Calculated properties

Ta3Co2Si3 (Cmcm), element: Co; r²SCAN; electric field gradient Vzz at the Co site: 3.09 10²¹ V/m²; Co quadrupolar asymmetry parameter ηQ: 0.04; absolute value of the ⁵⁹Co quadrupolar coupling: 31.41 MHz; highest nuclear quadrupole resonance frequency of cobalt-59: 6.73 MHz